HfW2RuO8 (Cmm2), Cl substituting for O (site 1 of 4), 1 in 16 / MGGAC / mean density of states in a window of roughly ±0.4 eV centred on EF 0.381 states/eV per atom
Y4RuIr (C2/c), Au on the Ir site, site fraction 1/4 / GGA-PBEsol / mean density of states in a window of roughly ±0.4 eV centred on EF 0.885 states/eV per atom
Ti2Fe3Pt4 (C2/m), (001) slab, film thickness 15.3 Å / HSE06 hybrid DFT / total magnetic moment per atom 1.1 μB/atom
FrK2As (Fm-3m), (110) slab, film thickness 5.9 Å / HSE06 hybrid DFT / electron affinity (EA) 1.7 eV
tetragonal TlS (I4/mcm), (101) slab, film thickness 10.2 Å / DFT-LDA / IP 5.1 eV
La2Rh4GaSn3 (C222), As substituting for Sn (4-fold site), 1 in 9 / BEEF-vdW / mean density of states in a window of roughly ±0.4 eV centred on EF 0.702 states/eV per atom
Mo2ReSe6 (Cm) / r2SCAN+D3(BJ) / average volume per atom 20 Å3/atom
MnPt3Ni8 (P2/m), neutral Ni-on-Pt antisite (next to 12 Ni), 24-atom cell / r2SCAN meta-GGA / average nearest-neighbor outward relaxation at the defect site -0.046 Å / maximum host-atom displacement 0.052 Å
AuAg5Zn6 (C2/m), (100) slab, film thickness 6.8 Å / GGA-PBEsol (remark: doubtful: the k-mesh, or the interpolation on it, may be too coarse) / E_vac − EF 4.7 eV
WSTe, As on the Te site in a sheet, site fraction 1/12 / HSE06 hybrid DFT (remark: doubtful: it includes the strain energy of another functional's geometry) / ΔE_sub 0.9 eV
TaMn2Ge (Fm-3m) / r2SCAN+rVV10 / mean density of states in a window of roughly ±0.2 eV centred on EF 0.349 states/eV per atom / average band velocity magnitude at EF 3.822 10⁵ m/s / degree of spin polarisation around EF -0.87 % / max. atomic spin moment ms 3.164 Bohr magnetons
CaPbTi2O6 (P4mm), neutral Ca-on-Ti antisite (site 2 of 2), 40 atoms/cell / r2SCAN+rVV10 / calculated max. energy gap near EF 2.258 eV / calculated E_LUMO − E_HOMO 0.000 eV
Cs2PdS2 (Immm) / GGA-PBEsol (remark: doubtful) / average electron effective mass 1.11 m_e
LaFe2Si (R3m), neutral Si-on-Fe antisite (site 1 of 2), 32 atoms/cell / MGGAC / mean density of states in a window of roughly ±0.4 eV centred on EF 0.693 states/eV per atom / degree of spin polarisation around EF -32.00 % / max. atomic spin moment ms 2.630 Bohr magnetons
Zr3Ti2Zn, (110) film, ~9 Å thick, outermost Ti replaced by V / HSE12s / calculated energy gap 0.0 eV
Ti2Ni2CuAl5 (P4/mbm), (100) slab, film thickness 8.7 Å / HSE06 hybrid DFT / calculated energy gap 0.0 eV